MgS (100) on a GeAsSe (001) substrate was studied in r²SCAN+rVV10 with HSE06 band edges, where its hole barrier from MgS into GeAsSe equals 0.256 eV and its electron barrier from GeAsSe into MgS equals 1.81 eV.
Within r²SCAN+rVV10 with HSE06 band edges, MgO2H2 (0001) on a CaMg2Sb2 (0001) substrate is found to have a hole barrier from MgO2H2 into CaMg2Sb2 of -4.66 eV and an electron barrier from CaMg2Sb2 into MgO2H2 of 0.713 eV.